{"compound": "5-layer stack of InSe in AbbA BccB CaaC BccB CaaC stacking", "system": "sites labeled bottom to top, uppercase for anions and lowercase for cations", "method": "DFT (LDA)", "remark": "not checked against measurements", "ΔV (electrostatic potential averaged over atomic sites, layer 2 − layer 1, counted from the bottom) [mV]": 6.8, "ΔV (electrostatic potential averaged over atomic sites, layer 3 − layer 2, counted from the bottom) [mV]": -11.5, "ΔV (electrostatic potential averaged over atomic sites, layer 4 − layer 3, counted from the bottom) [mV]": 17.9, "ΔV (electrostatic potential averaged over atomic sites, layer 5 − layer 4, counted from the bottom) [mV]": -37.1}